With HSE06 hybrid DFT, we obtain for Sr on Hf's site next to W on Hf's site in monoclinic HfO2 [P21/c] (charge -2, spin 1, about C1 symmetry, nucleus: O with 2 Hf at 2.04 to 2.09 Å and 1 W at 2.08 Å, 2.08 Å from the atom with the most spin) a principal ¹⁷O hyperfine value (smallest in size) of -2.27 MHz, a principal ¹⁷O hyperfine value (middle in size) of 2.84 MHz, a principal ¹⁷O hyperfine value (largest in size) of 7.45 MHz and a core-polarization part of the isotropic ¹⁷O hyperfine coupling of 1.90 MHz.
With HSE06 hybrid DFT, we obtain for a defect pair of hydrogen at an interstitial site and a silicon dopant on a zirconium site in monoclinic zirconium oxide (charge 0, spin 1/2, about C1 symmetry, nucleus: O with 3 Zr at 2.10 to 2.20 Å, 2.63 Å from the atom with the most spin) (remark: this charge is never the stable one) a principal ¹⁷O hyperfine value (smallest in size) of -17.0 MHz, a principal ¹⁷O hyperfine value (middle in size) of -17.0 MHz, a principal ¹⁷O hyperfine value (largest in size) of -29.6 MHz and a core-polarization part of the isotropic ¹⁷O hyperfine coupling of 2.97 MHz.
With HSE06 hybrid DFT, we obtain for a defect pair of a zinc dopant on an aluminum site and a chlorine dopant on an oxygen site in α-aluminium oxide [#167] (charge +1, spin 1/2, about C1 symmetry, nucleus: O with 3 Al at 1.87 to 2.03 Å, with the most spin) a principal ¹⁷O hyperfine value (smallest in size) of 63.1 MHz, a principal ¹⁷O hyperfine value (middle in size) of 63.5 MHz, a principal ¹⁷O hyperfine value (largest in size) of -284 MHz and a core-polarization part of the isotropic ¹⁷O hyperfine coupling of 97.8 MHz.
With HSE06 hybrid DFT, we obtain for a mercury dopant on a titanium site in rutile titania (charge -1, spin 1/2, about Ci symmetry, nucleus: O with 2 Ti at 1.93 to 1.94 Å and 1 Hg at 2.13 Å, 2.13 Å from the atom with the most spin, mean of 2 alike) (remark: this charge is never the stable one) a principal ¹⁷O hyperfine value (smallest in size) of -6.16 MHz, a principal ¹⁷O hyperfine value (middle in size) of -7.70 MHz, a principal ¹⁷O hyperfine value (largest in size) of -117 MHz and a core-polarization part of the isotropic ¹⁷O hyperfine coupling of 32.1 MHz.
With HSE06 hybrid DFT, we obtain for La on Hf's site next to interstitial H in HfZrO4 [Pc] (polar orthorhombic phase, Hf and Zr in alternate (001) planes, charge +1, spin 1/2, about C1 symmetry, nucleus: O with 1 O at 2.07 Å, 1 Hf at 2.09 Å, 1 Zr at 2.11 Å and 1 La at 2.31 Å, with the most spin) (remark: a lower, rearranged state exists) a principal ¹⁷O hyperfine value (smallest in size) of 24.7 MHz, a principal ¹⁷O hyperfine value (middle in size) of 25.7 MHz, a principal ¹⁷O hyperfine value (largest in size) of -231 MHz and a core-polarization part of the isotropic ¹⁷O hyperfine coupling of 73.5 MHz.
With HSE06 hybrid DFT, we obtain for a defect pair of a beryllium dopant on a gallium site and an aluminum dopant on a gallium site in monoclinic gallia (charge 0, spin 1/2, on the Ga site with 4 O at a mean 1.84 Å and the Ga site with 6 O at a mean 2.00 Å, about C1 symmetry, nucleus: O with 1 Be at 2.01 Å and 2 Ga at 2.08 Å, with the most spin) a principal ¹⁷O hyperfine value (smallest in size) of 81.8 MHz, a principal ¹⁷O hyperfine value (middle in size) of 82.8 MHz, a principal ¹⁷O hyperfine value (largest in size) of -318 MHz and a core-polarization part of the isotropic ¹⁷O hyperfine coupling of 115 MHz.